Calculated properties

crystal  symmetry  system  theory  remark  result  observed
ScPdAs  No. 216  -  MS2  -  hole mass (harmonic mean over directions) 0.188 m_e  -
Pb3HgSTe3  R3m  -  PBE0  -  calculated band gap 1.1 eV  -
LiH  R3m  -4.5% biaxial strain in the (0001) plane, other dimensions held  HSE06  -  calculated band gap 4.2 eV  -
K2YBiTe4  No. 10  -  AM05  -  hole mass (harmonic mean over directions) 0.533 m_e  -
Lu4Pd3PtBi4  No. 215  -  PBEsol  -  volume 24 Å³ per atom  -
La6Sb3Se2S  No. 12  -  r2SCAN  -  density 6.079 g/cm³; mean distance to the nearest neighbour 3.132 Å; lattice constant a 14.13 Å; lattice constant b 6.329 Å; lattice constant c 8.937 Å; β of the conventional cell 108.3 °  -
BaCu3O4  No. 65  uniaxially strained by +1.5% along [001]  r2SCAN  -  lowest optical phonon at the zone centre (negative if imaginary) 107.1 cm⁻¹  -
27R-SiC  No. 160  uniaxially strained by +1% along [0001]  PBEsol  -  static permittivity 11  unstrained SiC (6H): static permittivity 10.2 (20 K, at 1-100 kHz)
CuSb2  No. 58  -  PBEsol  -  volume 22 Å³ per atom  -
Ba2Sn3O8  No. 12  -  HISS  -  calculated band gap 4.9 eV  -
BaMgPH  No. 186  -  r2SCAN  -  density 3.473 g/cm³; mean distance to the nearest neighbour 2.277 Å; lattice constant a 4.409 Å; lattice constant c 11.00 Å; mean distance from the Mg site to its first shell of neighbours 1.897 Å  -
ZnMoS4  P2/c  -  r2SCAN  -  volume 21 Å³ per atom  -
Ba2V3O9  No. 4  ε_biax = -1% in the (001) plane  PBEsol  -  largest spin moment on one atom 0.712 μB; energy relative to the unstrained cell 1.141 meV/atom; mean in-plane stress, positive in tension -1.256 GPa  -
PdSbAs  No. 31  ε_biax = -0.8% in the (001) plane  r2SCAN  without LO-TO splitting  top optical phonon 226 cm⁻¹  -
Sc2ZnGa  No. 225  -  HSE06  without LO-TO splitting  top optical phonon 234 cm⁻¹  -
Hg3Al3Sb3SO2  No. 8  -  AM05  doubtful  hole mass (harmonic mean over directions) 0.331 m_e  -